With r2SCAN, we obtain for an O atom (bonded to 1 In, 1 Ga and 1 Zn; 3.17 Å from the defect) at an O vacancy holding one H (charge +1; as H on metal; the missing O was bonded to 1 In, 1 Ga and 1 Zn; nearest metals Zn at 1.8 Å, In at 2.0 Å, Ga at 2.8 Å, Zn at 3.0 Å and Zn at 3.3 Å) in low-density non-crystalline InGaZnO4 (mass density 5.24 g/cm³) (remark: such values missed their lab check; a learned potential made the glass; the structure isn't a minimum in HSE06) an oxygen-17 quadrupolar coupling C_Q of 5.14 MHz and an asymmetry parameter of the nuclear quadrupole interaction of 0.36.